Relaxed structures from a DFT study of Hf on Al's site in a stack of amorphous Al2O3 between Mo(110) electrodes with 6.2 more O per nm²

They can include metastable forms and reference structures, such as a clean host or a free molecule. Learned potentials proposed many of the starting structures, and made any amorphous part.

A periodic cell (Al65HfMo80O113), relaxed in r2SCAN:
259
Lattice="10.3305 0 0 -0.961 10.8722 0 -0.2995 -0.2662 28.168" pbc="T T T"
Mo 1.658 2.412 0.005
Mo 9.425 2.946 0.02
Mo 6.553 3.789 0.006
Mo 8.844 5.792 0.027
Mo 6.946 1.086 0.107
Mo 4.305 1.64 0.095
Mo 1.113 5.239 0.098
Mo 3.473 9.896 0.053
Mo 0.871 10.566 0.086
Mo 3.626 7.212 0.177
Mo -0.396 9.529 2.123
Mo 7.321 10.133 2.125
Mo 2.999 0.677 2.206
Mo 0.348 1.354 2.241
Mo 8 1.98 2.215
Mo 5.374 2.685 2.24
Mo 2.736 3.399 2.156
Mo 0.061 4.038 2.242
Mo 7.751 4.752 2.18
Mo 5.124 5.402 2.232
Mo 2.487 6.102 2.21
Mo -0.168 6.843 2.214
Mo 7.506 7.484 2.172
Mo 4.897 8.131 2.189
Mo 4.68 10.786 2.243
Mo 2.208 8.838 2.266
Mo 9.464 0.318 4.417
Mo 4.199 1.675 4.445
Mo 1.546 2.355 4.442
Mo 9.226 3.064 4.442
Mo 3.955 4.399 4.431
Mo 1.301 5.101 4.43
Mo 8.972 5.766 4.446
Mo 6.349 6.45 4.415
Mo 3.717 7.125 4.447
Mo 1.051 7.815 4.401
Mo 8.724 8.502 4.424
Mo 0.807 10.513 4.445
Mo 6.865 0.996 4.463
Mo 6.589 3.708 4.458
Mo 6.108 9.17 4.463
Mo 3.485 9.837 4.451
Mo 2.744 3.355 6.627
Mo 7.762 4.734 6.648
Mo 2.514 6.061 6.625
Mo -0.16 6.785 6.649
Mo 7.548 7.495 6.631
Mo -0.395 9.507 6.629
Mo 3.01 0.635 6.689
Mo 0.333 1.337 6.67
Mo 8.034 1.975 6.708
Mo 5.429 2.661 6.672
Mo 0.087 4.027 6.671
Mo 5.147 5.402 6.671
Mo 4.936 8.097 6.715
Mo 2.293 8.793 6.652
Mo 7.317 10.167 6.75
Mo 4.711 10.791 6.769
Mo 8.899 5.844 8.695
Mo 1.106 7.901 8.682
Mo 4.215 1.601 8.827
Mo 3.986 4.245 8.823
Mo 1.403 5.064 8.815
Mo 0.937 10.483 8.835
Mo 9.621 0.335 8.886
Mo 1.601 2.313 8.876
Mo 9.249 3.171 8.874
Mo 6.672 3.58 8.907
Mo 6.331 6.315 8.902
Mo 3.558 9.678 8.933
Mo 3.67 7.073 9.02
Mo 8.833 8.5 9.01
Mo 6.184 8.86 8.969
Mo 6.854 1.092 9.153
O -0.302 4.821 10.054
O 1.908 6.64 10.149
O 7.012 10.462 10.133
O 5.026 0.33 10.232
O 2.654 1.088 10.164
O 2.337 3.809 10.226
O 4.644 5.665 10.2
O -0.016 2.067 10.266
O 4.527 8.507 10.429
O 6.468 4.113 10.932
O 9 8.494 11.1
Hf 0.044 6.731 11.2
O 7.163 1.448 11.546
Al 7.494 7.357 11.532
Al 3.758 0.408 11.597
Al 2.663 3.26 11.843
Al 5.26 5.11 11.83
Al 8.004 -0.054 11.974
Al -0.139 2.06 12.052
O 3.972 2.103 12.147
Al 7.253 3.067 12.099
O 9.806 0.31 12.166
O 8.691 6.158 12.185
O 5.905 6.681 12.267
O 0.753 8.198 12.283
O 6.846 8.92 12.301
Al -0.338 9.692 12.317
O 1.345 10.492 12.311
O 8.965 3.306 12.522
Al 4.882 8.198 12.474
O 3.606 4.616 12.609
O 0.832 5.493 12.688
O 3.796 10.002 12.669
O 3.244 7.383 12.844
O 1.34 2.686 12.875
Al 2.221 8.932 12.913
O 6.019 3.846 13.318
Al 9.493 4.872 13.358
Al 2.461 5.855 13.37
Al 4.617 2.7 13.68
O 7.59 -0.1 13.824
Al 7.465 9.225 14.048
O 9.307 9.347 14.023
Al 4.825 10.545 14.195
O 5.171 8.684 14.284
O 5.548 1.433 14.352
O 8.127 5.341 14.47
O 1.724 8.796 14.576
Al 1.668 3.234 14.742
O 0.019 4.062 14.783
O 3.314 2.534 14.872
Al 6.715 4.351 14.936
O 2.197 5.12 14.992
O 7.379 7.914 15.186
O 7.926 3.055 15.448
O -0.188 6.968 15.427
Al 0.084 8.751 15.38
Al 8.414 6.579 15.627
O 3.683 10.538 15.644
O 5.817 5.843 15.672
Al 5.584 7.713 15.763
Al 2.796 9.096 15.941
Al 4.647 1.544 16.006
O 5.502 3.392 16.135
Al 0.79 5.604 16.105
O 0.914 2.323 16.216
Al 9.556 3.179 16.239
O 3.837 7.745 16.37
O 1.306 9.321 16.817
Al 7.076 2.651 16.944
O 9.158 9.194 16.924
O 6.127 1.161 17.138
O -0.469 4.729 17.139
O 6.276 9.129 17.06
Al 5.533 4.959 17.245
O 8.109 6.668 17.356
O 3.436 1.422 17.491
O 1.686 6.402 17.451
O 8.737 2.147 17.603
Al 7.762 8.377 17.642
Al 1.696 1.739 17.664
O 7.088 4.256 17.823
Al 3.523 6.713 17.777
O 3.832 4.842 17.936
Al 5.652 10.526 17.928
Al 0.134 9.604 18.001
O 5.399 6.669 18.093
Al 8.658 5.255 18.496
O 1.105 0.357 18.62
O 4.136 9.939 18.602
Al 4.118 0.52 18.86
O 1.642 3.005 18.936
Al 1.095 6.844 19.073
O 7.535 0.335 19.318
Al 8.456 1.951 19.333
Al 2.933 4.179 19.261
O 2.919 7.601 19.278
O 0.256 8.566 19.401
O -0.54 6.356 19.517
O 7.558 8.223 19.464
Al 6.251 6.886 19.61
O 9.226 3.795 19.713
O 7.432 5.674 19.921
O 2.126 10.371 19.911
O 5.073 1.36 20.001
O 2.019 5.498 20.047
Al 0.412 3.076 20.201
Al 3.345 9.121 20.156
O 9.956 1.442 20.343
O 7.133 2.739 20.301
Al 9.14 7.865 20.364
Al 1.452 -0.097 20.456
O 3.772 3.522 20.664
O 4.905 6.644 20.743
Al 6.45 0.402 20.803
Al 7.712 4.305 20.939
Al 3.133 6.563 20.97
Al 5.425 2.807 21.054
O 4.731 9.648 21.158
O -0.865 9.831 21.294
O 2.583 8.11 21.683
Al 9.475 0.487 21.849
O 1.956 0.833 21.834
O 1.08 3.555 21.805
O 6.084 4.385 21.87
O 6.896 10.572 21.942
O 6.007 1.526 22.225
Al 2.869 3.805 22.219
O 9.059 7.533 22.17
O 8.846 4.707 22.287
O 3.426 5.498 22.423
Al 5.3 5.915 22.413
Al 5.854 9.187 22.449
O 8.897 2.11 22.468
O 6.259 7.481 22.666
Al -0.385 3.465 22.833
Al -1.001 9.148 23.115
Al 2.99 0.888 23.203
Al 7.355 1.92 23.233
O 3.659 2.585 23.226
Al 8.914 6.142 23.276
Al 2.199 8.545 23.341
O -0.162 0.12 23.502
O 2.832 10.178 23.661
O 0.5 8.566 23.868
O 5.338 9.207 24.16
O 7.083 3.294 24.306
O 0.028 5.781 24.276
O 5.149 5.881 24.313
O 7.924 8.973 24.323
O 0.136 3.021 24.412
O 7.605 6.134 24.436
Al 6.599 7.685 24.543
O 7.372 0.831 24.616
O 2.507 7.302 24.597
Al 0.478 1.261 24.74
O 2.205 1.304 24.758
O 2.567 4.314 24.866
Al 4.136 10.269 24.94
Al 3.491 5.859 25.023
Al 6.459 4.798 25.053
Al 3.539 2.658 25.16
Al 0.692 7.259 25.197
Al 7.551 10.502 25.223
O 4.843 1.136 25.29
Al 0.825 4.447 25.349
Al 6.304 2.136 25.497
O 5.129 3.565 25.767
O 9.914 0.433 25.999
O 1.193 5.963 26.448
O 6.599 7.722 26.441
O -0.345 8.085 26.463
O 4.154 9.443 26.489
O 4.075 5.882 26.737
O 0.379 3.46 26.848
O 7.059 4.973 26.802
O 7.337 2.29 26.934
O 6.795 10.384 26.9
O 2.992 2.614 26.954
Mo 8.409 7.914 27.881
Mo 5.905 6.347 27.954
Mo 5.705 8.911 27.965
Mo 9.411 0.236 28.069
Mo 3.859 4.225 28.114
Mo 0.721 7.501 28.156

A periodic cell (Al65HfMo80O113), relaxed in r2SCAN:
259
Lattice="10.3305 0 0 -0.961 10.8722 0 -0.2995 -0.2662 28.168" pbc="T T T"
Mo 1.628 2.466 0.004
Mo 9.393 2.982 0.012
Mo 6.526 3.836 0.002
Mo 8.821 5.839 0.015
Mo 3.447 9.955 0.049
Mo 6.91 1.128 0.099
Mo 4.281 1.69 0.086
Mo 1.087 5.291 0.097
Mo 0.852 10.629 0.08
Mo 3.604 7.252 0.172
Mo -0.424 9.581 2.107
Mo 7.293 10.19 2.114
Mo 2.965 0.736 2.198
Mo 0.32 1.418 2.229
Mo 7.976 2.044 2.202
Mo 5.34 2.745 2.235
Mo 2.707 3.46 2.158
Mo 0.031 4.104 2.239
Mo 7.718 4.808 2.168
Mo 5.099 5.465 2.235
Mo 2.455 6.164 2.213
Mo -0.198 6.901 2.211
Mo 7.479 7.537 2.157
Mo 4.865 8.187 2.18
Mo 4.651 10.849 2.233
Mo 2.185 8.9 2.25
Mo 9.439 0.39 4.396
Mo 6.821 1.081 4.427
Mo 4.173 1.746 4.44
Mo 1.523 2.431 4.429
Mo 9.195 3.137 4.428
Mo 6.571 3.777 4.444
Mo 3.93 4.469 4.437
Mo 1.269 5.172 4.428
Mo 8.938 5.841 4.446
Mo 6.32 6.515 4.398
Mo 3.681 7.192 4.431
Mo 1.015 7.882 4.401
Mo 8.692 8.574 4.418
Mo 6.073 9.235 4.434
Mo 3.443 9.907 4.434
Mo 0.778 10.587 4.424
Mo 0.317 1.431 6.625
Mo 2.72 3.424 6.62
Mo 5.106 5.461 6.644
Mo 2.466 6.139 6.625
Mo 7.519 7.586 6.633
Mo 2.254 8.856 6.638
Mo -0.423 9.584 6.626
Mo 2.986 0.701 6.692
Mo 8.01 2.06 6.674
Mo 5.413 2.716 6.663
Mo 0.061 4.126 6.683
Mo 7.732 4.827 6.654
Mo -0.174 6.857 6.657
Mo 4.888 8.162 6.677
Mo 7.22 10.305 6.653
Mo 5.632 -0.02 6.754
Mo 8.597 8.836 8.749
Mo 9.676 0.55 8.819
Mo 4.228 1.641 8.84
Mo 3.998 4.284 8.798
Mo 1.423 5.1 8.81
Mo 8.851 5.927 8.784
Mo 1.082 7.976 8.762
Mo 0.98 10.539 8.82
Mo 1.599 2.374 8.892
Mo 9.243 3.299 8.871
Mo 6.675 3.621 8.913
Mo 6.325 6.369 8.894
Mo 3.646 7.118 9.008
Mo 6.019 8.857 8.957
Mo 3.512 9.73 8.96
Mo 6.89 1.149 9.131
O -0.737 7.603 9.952
O -0.258 4.9 10.106
O 7.224 10.295 10.062
O 2.641 1.147 10.235
O 4.65 5.696 10.2
O 1.955 6.685 10.193
O 5.051 0.367 10.254
O -0.035 2.154 10.275
O 2.357 3.858 10.255
O 4.476 8.5 10.533
O 6.463 4.079 10.972
Hf 0.271 6.606 11.376
O 7.336 1.381 11.452
Al 7.45 7.131 11.524
Al 3.769 0.411 11.594
Al 2.737 3.217 11.823
Al 5.253 5.095 11.806
Al 7.226 10.722 11.854
Al -0.103 2.156 12.041
Al 7.27 2.993 12.083
O 9.897 0.411 12.244
O 4.053 2.09 12.164
O 8.787 6.154 12.222
O 0.505 8.414 12.227
O 7.746 8.794 12.203
O 5.842 6.707 12.314
Al 4.616 8.092 12.4
O 8.965 3.314 12.556
O 3.642 4.599 12.641
O 3.734 9.898 12.637
O 1.411 10.634 12.561
Al -0.236 10 12.665
O 3.03 7.313 12.809
O 1.393 2.711 12.88
O 0.868 5.453 12.9
Al 2.11 8.938 12.945
O 6.065 3.765 13.342
Al 9.491 4.825 13.442
Al 2.518 5.747 13.506
O 6.602 10.517 13.589
Al 4.685 2.62 13.715
Al 7.679 9.15 13.967
Al 4.825 10.414 14.109
O 5.102 8.543 14.162
O 5.613 1.311 14.325
O -0.904 9.544 14.282
O 8.131 5.296 14.501
O 1.706 8.682 14.615
Al 1.708 3.154 14.779
O 0.045 4 14.834
O 3.354 2.422 14.877
Al 6.736 4.28 14.95
O 2.252 5.011 15.102
O 7.405 7.884 15.115
O 7.957 2.989 15.454
O -0.188 6.915 15.461
Al 0.118 8.701 15.531
Al 8.407 6.546 15.643
O 3.709 10.436 15.597
O 5.838 5.797 15.665
Al 5.605 7.659 15.675
Al 4.669 1.422 15.99
Al 2.818 9.015 15.951
O 5.524 3.331 16.11
Al 0.791 5.533 16.149
O 0.936 2.248 16.235
Al 9.576 3.111 16.273
O 3.872 7.672 16.352
Al 7.085 2.588 16.942
O 1.354 9.272 16.874
O 6.305 9.076 17.037
O 9.208 9.098 17.022
O 6.143 1.088 17.115
O -0.463 4.669 17.171
Al 5.542 4.913 17.245
O 8.086 6.62 17.358
O 3.455 1.335 17.481
O 1.695 6.371 17.462
O 8.745 2.09 17.615
Al 1.723 1.679 17.687
Al 7.765 8.325 17.686
O 7.092 4.197 17.814
Al 3.546 6.665 17.787
O 3.837 4.787 17.929
Al 5.674 10.466 17.928
O 5.406 6.605 18.114
Al 0.187 9.549 18.08
Al 8.656 5.204 18.51
O 4.153 9.888 18.598
O 1.124 0.313 18.654
Al 4.139 0.469 18.869
O 1.658 2.961 18.942
Al 1.105 6.796 19.092
O 7.541 0.3 19.315
Al 8.464 1.918 19.347
Al 2.944 4.141 19.268
O 2.94 7.56 19.281
O -0.543 6.317 19.505
O 7.561 8.176 19.49
O 0.298 8.505 19.467
Al 6.253 6.837 19.629
O 9.231 3.756 19.718
O 7.434 5.622 19.917
O 2.143 10.328 19.918
O 5.082 1.336 19.995
O 2.027 5.462 20.05
Al 0.421 3.043 20.209
Al 3.362 9.078 20.171
O 9.963 1.415 20.347
O 7.137 2.705 20.309
Al 9.151 7.815 20.383
Al 1.48 -0.117 20.494
O 3.777 3.496 20.673
Al 6.461 0.385 20.808
O 4.909 6.618 20.755
Al 7.714 4.27 20.957
Al 3.141 6.532 20.978
Al 5.423 2.782 21.065
O 4.743 9.631 21.16
O -0.849 9.825 21.306
O 2.598 8.085 21.683
O 1.994 0.835 21.84
O 1.082 3.537 21.808
Al 9.482 0.478 21.857
O 6.086 4.364 21.877
O 6.906 10.561 21.938
O 6.009 1.506 22.231
Al 2.869 3.789 22.232
O 9.063 7.52 22.177
O 8.852 4.701 22.288
O 3.43 5.477 22.424
Al 5.304 5.901 22.427
O 8.899 2.107 22.459
Al 5.866 9.178 22.456
O 6.263 7.473 22.663
Al -0.381 3.458 22.84
Al -0.997 9.146 23.121
Al 3.008 0.884 23.224
Al 7.36 1.922 23.233
O 3.67 2.579 23.231
Al 8.91 6.132 23.285
Al 2.207 8.538 23.339
O -0.146 0.123 23.499
O 2.839 10.169 23.66
O 0.507 8.565 23.858
O 5.341 9.206 24.161
O 7.104 3.3 24.299
O 0.027 5.782 24.272
O 5.145 5.895 24.315
O 7.919 8.978 24.314
O 0.14 3.017 24.418
O 7.6 6.134 24.436
Al 6.594 7.684 24.548
O 7.375 0.836 24.612
O 2.51 7.301 24.591
Al 0.482 1.257 24.749
O 2.209 1.306 24.767
O 2.558 4.323 24.849
Al 4.137 10.266 24.946
Al 6.45 4.796 25.047
Al 3.488 5.862 25.032
Al 3.54 2.675 25.161
Al 0.689 7.266 25.195
Al 7.54 10.501 25.23
O 4.842 1.133 25.284
Al 0.821 4.459 25.349
Al 6.297 2.145 25.485
O 5.124 3.571 25.711
O 9.912 0.423 25.997
O 1.196 5.982 26.438
O 6.585 7.75 26.437
O -0.364 8.097 26.443
O 4.133 9.435 26.489
O 4.066 5.899 26.742
O 0.344 3.508 26.849
O 7.029 5.002 26.795
O 7.311 2.328 26.929
O 2.976 2.662 26.948
O 6.766 10.419 26.894
Mo 8.387 7.947 27.87
Mo 5.885 6.378 27.954
Mo 5.686 8.945 27.964
Mo 9.379 0.278 28.065
Mo 0.7 7.553 28.147
Mo 3.808 4.267 28.151

A periodic cell (Al65HfMo80O113), relaxed in r2SCAN:
259
Lattice="10.3305 0 0 -0.961 10.8722 0 -0.2995 -0.2662 28.168" pbc="T T T"
Mo 1.602 2.47 0.005
Mo 9.365 2.981 0.016
Mo 6.497 3.833 0.008
Mo 4.063 4.53 0.01
Mo 8.793 5.841 0.013
Mo 6.877 1.132 0.104
Mo 4.251 1.7 0.099
Mo 1.061 5.295 0.097
Mo 3.416 9.966 0.051
Mo 0.822 10.64 0.089
Mo 3.566 7.254 0.167
Mo -0.457 9.591 2.111
Mo 7.258 10.2 2.118
Mo 5.573 -0.013 2.237
Mo 2.928 0.747 2.204
Mo 0.287 1.427 2.235
Mo 7.939 2.053 2.21
Mo 5.304 2.751 2.24
Mo 2.671 3.474 2.171
Mo -0.002 4.112 2.239
Mo 7.681 4.813 2.168
Mo 5.065 5.477 2.239
Mo 2.417 6.181 2.216
Mo -0.235 6.909 2.21
Mo 7.448 7.548 2.154
Mo 4.827 8.197 2.178
Mo 2.15 8.909 2.254
Mo 9.401 0.4 4.407
Mo 6.778 1.094 4.435
Mo 1.48 2.438 4.435
Mo 9.158 3.147 4.427
Mo 3.883 4.475 4.436
Mo 1.226 5.19 4.435
Mo 8.901 5.855 4.44
Mo 6.277 6.528 4.39
Mo 3.643 7.204 4.433
Mo 0.976 7.901 4.41
Mo 8.651 8.587 4.423
Mo 6.03 9.25 4.431
Mo 3.399 9.923 4.436
Mo 0.734 10.602 4.437
Mo 4.129 1.758 4.454
Mo 6.521 3.795 4.458
Mo 0.273 1.457 6.641
Mo 2.687 3.46 6.634
Mo 7.693 4.823 6.627
Mo 2.423 6.161 6.632
Mo 7.474 7.61 6.617
Mo 2.198 8.87 6.642
Mo 2.941 0.718 6.711
Mo 7.968 2.074 6.679
Mo 5.363 2.726 6.682
Mo 0.02 4.141 6.678
Mo 5.078 5.499 6.665
Mo -0.238 6.875 6.663
Mo 4.828 8.187 6.658
Mo -0.469 9.616 6.671
Mo 7.179 10.318 6.659
Mo 5.586 -0.001 6.757
Mo 8.799 5.952 8.742
Mo 9.616 0.563 8.84
Mo 3.915 4.272 8.833
Mo 1.372 5.146 8.812
Mo 6.231 6.363 8.781
Mo 1.01 8.004 8.784
Mo 8.507 8.833 8.78
Mo 0.938 10.543 8.845
Mo 4.17 1.664 8.857
Mo 1.558 2.406 8.903
Mo 9.2 3.307 8.864
Mo 6.635 3.626 8.914
Mo 5.95 8.881 8.931
Mo 3.583 7.147 9.013
Mo 3.438 9.754 8.964
Mo 6.85 1.163 9.131
O 9.485 7.59 9.972
O -0.362 4.903 10.107
O 7.222 10.207 10.13
O 5.033 0.375 10.242
O 4.669 5.756 10.193
O 1.904 6.725 10.218
O -0.076 2.165 10.279
O 2.297 3.931 10.254
O 2.621 1.4 10.435
O 4.508 8.504 10.553
O 6.499 4.099 10.984
Hf 0.194 6.565 11.335
O 7.333 1.367 11.469
Al 3.786 0.36 11.598
Al 2.785 2.97 11.657
Al 5.264 5.104 11.766
Al 7.24 10.73 11.885
Al -0.067 2.142 12.044
Al 7.288 2.988 12.083
O 4.148 1.988 12.229
O 9.905 0.41 12.277
O 0.45 8.321 12.321
O 8.798 6.12 12.375
O 5.855 6.693 12.425
Al 4.608 8.108 12.391
O 7.888 8.877 12.435
O 1.403 10.537 12.49
O 8.99 3.283 12.576
O 3.697 4.492 12.585
Al -0.264 9.94 12.641
O 3.75 9.88 12.663
O 0.881 5.396 12.838
Al 7.51 7.168 12.846
O 3.056 7.272 12.789
O 1.448 2.663 12.868
Al 2.094 8.87 12.923
O 6.125 3.752 13.371
Al 2.546 5.652 13.393
Al 9.554 4.763 13.457
Al 4.702 2.655 13.72
O 6.613 10.618 13.682
Al 4.821 10.445 14.127
O 5.134 8.558 14.174
Al 7.8 9.432 14.169
O 5.624 1.34 14.376
O -0.789 9.69 14.399
O 8.165 5.264 14.531
O 1.775 8.675 14.619
Al 1.751 3.128 14.745
O 7.526 7.755 14.735
O 0.093 3.981 14.843
O 3.395 2.433 14.914
Al 6.776 4.236 14.974
O 2.292 5.002 15.043
O 8.005 2.965 15.472
O -0.128 6.921 15.454
Al 0.211 8.699 15.531
O 3.754 10.435 15.634
O 5.893 5.826 15.67
Al 8.492 6.519 15.657
Al 5.588 7.645 15.662
Al 4.697 1.44 15.996
Al 2.864 9.013 15.956
O 5.572 3.359 16.149
Al 0.864 5.524 16.12
O 0.976 2.24 16.241
Al 9.625 3.106 16.285
O 3.903 7.667 16.367
O 6.416 9.062 16.885
O 1.393 9.254 16.88
Al 7.131 2.593 16.966
O 9.225 9.083 17.023
O 6.188 1.091 17.117
O -0.44 4.702 17.143
Al 5.598 4.936 17.261
O 8.09 6.653 17.327
O 3.5 1.326 17.485
O 1.739 6.358 17.455
O 8.793 2.091 17.625
Al 1.769 1.675 17.691
Al 7.803 8.323 17.738
O 7.158 4.223 17.808
Al 3.583 6.659 17.8
Al 5.73 10.446 17.869
O 3.894 4.798 17.951
O 5.451 6.635 18.123
Al 0.211 9.556 18.064
Al 8.7 5.211 18.518
O 4.233 9.845 18.562
O 1.167 0.305 18.656
Al 4.215 0.438 18.841
O 1.688 2.963 18.932
Al 1.142 6.803 19.084
O 7.588 0.264 19.277
Al 8.499 1.894 19.345
Al 2.975 4.135 19.271
O 2.963 7.55 19.276
O -0.528 6.383 19.473
O 7.57 8.192 19.508
O 0.347 8.556 19.482
O 9.281 3.78 19.714
Al 6.275 6.835 19.659
O 7.468 5.628 19.914
O 2.224 10.303 19.883
O 5.142 1.311 19.971
O 2.041 5.455 20.044
Al 0.452 3.022 20.205
Al 3.418 9.049 20.17
O -0.357 1.408 20.333
O 7.174 2.704 20.274
Al 9.184 7.88 20.418
Al 0.588 10.643 20.476
O 3.804 3.47 20.667
Al 6.51 0.357 20.791
O 4.919 6.604 20.756
Al 7.747 4.264 20.945
Al 5.459 2.762 21.046
Al 3.152 6.51 20.99
O 4.786 9.609 21.153
O -0.844 9.774 21.281
O 2.614 8.07 21.678
Al 9.523 0.462 21.844
O 2.02 0.754 21.812
O 1.112 3.506 21.805
O 6.112 4.353 21.856
O 6.945 10.539 21.917
O 6.061 1.495 22.203
Al 2.894 3.758 22.236
O 9.068 7.504 22.19
O 8.875 4.684 22.281
O 3.451 5.447 22.416
Al 5.321 5.882 22.433
O 8.929 2.089 22.451
Al 5.898 9.173 22.47
O 6.271 7.461 22.663
Al -0.355 3.443 22.841
Al -0.992 9.128 23.147
Al 3.006 0.845 23.218
Al 7.391 1.918 23.231
O 3.68 2.532 23.216
Al 8.917 6.109 23.29
Al 2.216 8.509 23.342
O -0.098 0.098 23.471
O 2.845 10.139 23.655
O 0.516 8.538 23.86
O 5.352 9.203 24.167
O 7.123 3.294 24.293
O 0.035 5.753 24.264
O 5.149 5.885 24.315
O 7.912 8.973 24.312
O 0.152 2.988 24.418
O 7.603 6.118 24.436
O 7.39 0.831 24.602
O 2.516 7.269 24.582
Al 6.594 7.664 24.558
Al 0.483 1.225 24.753
O 2.211 1.277 24.758
O 2.562 4.296 24.823
Al 6.449 4.778 25.05
Al 3.49 5.834 25.042
Al 4.127 10.242 24.953
Al 3.542 2.648 25.157
Al 0.691 7.236 25.198
O 4.848 1.111 25.267
Al 7.506 10.476 25.253
Al 0.828 4.434 25.35
Al 6.296 2.132 25.471
O 5.119 3.552 25.668
O 9.897 0.388 25.985
O 1.203 5.955 26.427
O 6.571 7.747 26.436
O -0.392 8.054 26.424
O 4.105 9.409 26.489
O 4.051 5.884 26.75
O 0.317 3.504 26.848
O 6.997 4.997 26.797
O 7.284 2.326 26.93
O 2.961 2.661 26.939
O 6.727 10.42 26.898
Mo 8.358 7.947 27.868
Mo 5.856 6.37 27.961
Mo 5.654 8.938 27.97
Mo 9.35 0.277 28.066
Mo 0.669 7.558 28.144
